- triclinic C₃₀H₂₂Fe₂N₄O₄ (space group P1̄): r2SCAN+rVV10 mean N Bader volume 15.5 Å3, mean H Bader volume 6.4 Å3, mean Fe Bader volume 10.2 Å3, mean C Bader volume 9.8 Å3, mean O Bader volume 18.4 Å3